Computed values

Crystal & Symmetry & Case & Functional & Remark & Result & experiment \\
\hline
orthorhombic intermetallic BaSrBi3 & Pnna & - & HSE06 & - & calculated band gap 0.0 eV & - \\
cubic intermetallic Li2MgBi & F-43m & - & r2SCAN & the magnetic order is undecided & largest atomic moment 0.19 μB; magnetisation 0.10 T; size of the spin polarisation at Fermi level 15 %; lead of parallel spins over the best other order 14 meV per magnetic atom & - \\
tetragonal CrGeO4 & I4_1md & - & r2SCAN+rVV10 & - & energy of formation -2.0 eV/atom & - \\
TaCrSi & Pnma & - & r2SCAN & - & shear modulus 128 GPa; Young's modulus 312 GPa & - \\
monoclinic scandium chromium iron silicide Sc2CrFeSi2 & P2_1/m & - & r2SCAN & - & density 4.33 g/cm³; energy above competing phases 10 meV/atom; cohesive energy 4.84 eV/atom; states at Fermi level 0.40 per eV per atom & - \\
SrLaScO4 & Cmc21 & - & HSE06 & - & calculated band gap 5.4 eV & - \\
orthorhombic intermetallic Zr6BeGa3 & Amm2 & - & r2SCAN & - & energy of formation -0.5 eV/atom & - \\
orthorhombic nickel beryllium boride NiBeB & Pnma & - & r2SCAN & - & shear modulus 98 GPa; Young's modulus 257 GPa & - \\
hexagonal intermetallic TbGa2 & P6/mmm & - & r2SCAN & - & bulk modulus 83 GPa & - \\
hexagonal Na3As (sodium arsenide) & P6_3/mmc & - & HSEsol & - & net moment 0.0 μB/atom & - \\
EuICl & P4/nmm & - & r2SCAN+rVV10 & - & energy of formation -2.4 eV/atom & - \\
aragonite (calcium carbonate) & - & - & HSE06 & - & calculated least direct gap 6.27 eV; density 2.91 g/cm³; energy above competing phases 21 meV/atom & density 2.95 g/cm³ (aragonite) \\
orthorhombic Mn3CP & Cmcm & - & r2SCAN & - & volume 11 Å³/atom & - \\
Heusler Rh2MnGe & Fm-3m & - & r2SCAN & - & calculated band gap 0.0 eV & - \\
monoclinic ZrIrH6Te & C2/m & - & r2SCAN & - & density 5.57 g/cm³; energy above competing phases 50 meV/atom; cohesive energy 3.52 eV/atom & - \\
monoclinic CaCr2O4 (calcium chromite) & P2_1/m & - & r2SCAN+U & - & net moment 0.0 μB/atom & - \\
trigonal intermetallic Y2Co3Al & P3_121 & - & r2SCAN & - & energy of formation -0.2 eV/atom & - \\
orthorhombic intermetallic ReFeAl4 & F222 & - & r2SCAN & - & density 7.01 g/cm³; energy above competing phases 59 meV/atom; cohesive energy 4.70 eV/atom; states at Fermi level 0.31 per eV per atom & - \\
hexagonal yttrium platinum boride YPt2B & P6_222 & - & PBE & - & net moment 0.0 μB/atom & - \\
hexagonal lutetium nickel carbide LuNi4C & P6/mmm & - & r2SCAN & - & calculated band gap 0.0 eV & - \\
tetragonal intermetallic Sc2Cu & I4/mcm & - & PBE & - & largest atomic moment 0.27 μB; magnetisation 0.21 T; size of the spin polarisation at Fermi level 4 %; lead of parallel spins over the best other order 14 meV per magnetic atom & - \\
monoclinic barium lanthanum bismuth oxide Ba2LaBiO6 & C2/m & - & r2SCAN & - & density 7.00 g/cm³; energy above competing phases -85 meV/atom & - \\
Sr2MnCuSi2 & P4/nmm & - & r2SCAN & - & calculated band gap 0.0 eV & - \\
AuCd-type MoPt & - & - & r2SCAN & - & density 15.98 g/cm³; cohesive energy 6.00 eV/atom; states at Fermi level 0.69 per eV per atom & MoPt (phase not stated): density 15.7 g/cm³ (approximate) \\
LaSCl & P21/c & - & PBE & - & density 3.92 g/cm³; energy above competing phases -23 meV/atom; cohesive energy 5.26 eV/atom & LaSCl (orthorhombic, α-CeSI type, Pbca): density 4.16 g/cm³ (X-ray density, X-ray powder diffraction) \\
cubic cobalt iron sulfide Co2FeS4 & Fd-3m & NSP calculation & PBE & - & energy of formation -0.4 eV/atom & - \\
monoclinic yttrium copper selenide YCuSe2 & P2_1/c & - & r2SCAN+rVV10 & - & net moment 0.0 μB/atom & - \\
rhombohedral gallium chromium oxide GaCrO3 & R3c & - & PBE & - & largest atomic moment 2.42 μB; magnetisation 0.70 T; lead of parallel spins over the best other order 8 meV per magnetic atom & - \\
AgBiP2S6 & P-31c & - & r2SCAN+rVV10 & - & energy of formation -0.3 eV/atom & - \\
tetragonal barium zirconium nitride BaZrN2 & P4/nmm & - & HSE06 & - & volume 18 Å³/atom & - \\
tetragonal lanthanum cobalt beryllium silicide LaCoBeSi2 & I-4m2 & - & r2SCAN & - & bulk modulus 111 GPa & - \\
orthorhombic barium calcium tin sulfide BaCaSnS4 & Ama2 & - & PBE & - & energy of formation -1.4 eV/atom & - \\